Calculated properties

According to rev-vdW-DF2, sliding parallel WSi₂N₄ bilayer, from AbBcBbA BcCaCcB to AbBcBbA CaAbAaC stacking (compressed along the stacking direction at 8 GPa, stacking written bottom first, anions in caps) (remark: not checked against measurements) has an energy of a shear domain wall (Frenkel-Kontorova model) of 2.822 eV/nm, an energy of a tensile domain wall (Frenkel-Kontorova model) of 4.702 eV/nm and a width of a tensile domain wall (Frenkel-Kontorova model) of 6.81 nm.

At the LDA level, a bilayer of WSSe (Se-W-S from the bottom) on WSSe (S-W-Se from the bottom) sliding from AbA BcB to AbA CaC stacking (at +4% biaxial strain, sites lettered from the bottom, anions in capitals) (remark: not checked against measurements) shows an energy of a shear domain wall (Frenkel-Kontorova model) of 0.967 eV/nm, an energy of a tensile domain wall (Frenkel-Kontorova model) of 1.531 eV/nm and a width of a tensile domain wall (Frenkel-Kontorova model) of 5.46 nm.

At the optB86b-vdW level, parallel-aligned 2L GaS under interlayer sliding from AbbA-BccB to AbbA-CaaC stacking (compressed along the stacking direction at 2 GPa, stacking written bottom first, anions in caps) (remark: not checked against measurements) shows an energy of a shear domain wall (Frenkel-Kontorova model) of 0.999 eV/nm, an energy of a tensile domain wall (Frenkel-Kontorova model) of 1.612 eV/nm and a width of a tensile domain wall (Frenkel-Kontorova model) of 4.76 nm.

According to LDA, an antiparallel bilayer of CdI2-type PbBr2 sliding from AbC AcB to AbC BaC stacking (sites lettered from the bottom, anions in capitals) (remark: not checked against measurements) has an energy of a shear domain wall (Frenkel-Kontorova model) of 0.376 eV/nm, an energy of a tensile domain wall (Frenkel-Kontorova model) of 0.623 eV/nm and a width of a tensile domain wall (Frenkel-Kontorova model) of 3.30 nm.

According to optB86b-vdW, antiparallel bilayer CdCl₂ sliding from AbC AcB to AbC BaC stacking (stacking listed bottom to top, anions in uppercase) (remark: not checked against measurements) has an energy of a shear domain wall (Frenkel-Kontorova model) of 0.394 eV/nm, an energy of a tensile domain wall (Frenkel-Kontorova model) of 0.679 eV/nm and a width of a tensile domain wall (Frenkel-Kontorova model) of 4.62 nm.

At the r²SCAN+rVV10 level, a bilayer of α-In2Se3-type Al2Se3 (fourfold side up) on α-In2Se3-type Al2Se3 (fourfold side down) sliding from AbBcA BaCcB to AbBcA CbAaC stacking (sites lettered from the bottom, anions in capitals) (remark: not checked against measurements) shows an energy of a shear domain wall (Frenkel-Kontorova model) of 0.748 eV/nm, an energy of a tensile domain wall (Frenkel-Kontorova model) of 1.279 eV/nm and a width of a tensile domain wall (Frenkel-Kontorova model) of 8.36 nm.